We ran r²SCAN on Ca(In) in bixbyite In2O3 (charge -1, on the In site with 6 O at 2.18 Å, atom: In with 6 O at 2.14 to 2.26 Å, 3.4 Å from the defect) and found that its ground-state q_Bader(In) is 1.92 e and its Bader charge difference Δq of In (defective minus pristine crystal) is -0.01 e.